Within HSE06, vanadium at the hafnium position in monoclinic HfO2 [P21/c] (total magnetic moment 0 μB for q = +1 and 1 μB for q = 0) (remark: from an extrapolated curve; such barriers missed their lab check, and real ones can be far lower) is found to have a classical barrier for electron capture at charge state +1 (configuration-coordinate diagram) of 1.80 eV.

Within r2SCAN, In on Si's site next to a vacancy of Si in diamond cubic Si [Fd-3m] (net spin 2 μB at charge -1 and 1 μB at charge -2) (remark: it has rearranged away from the named sites; the spin is unsure; one charge would lose its carrier to a band; such barriers missed their lab check, and real ones can be far lower) is found to have a classical barrier for electron capture at charge state -1 (configuration-coordinate diagram) of 0.21 eV and a Marcus electron-capture barrier, q = -1 of 0.22 eV.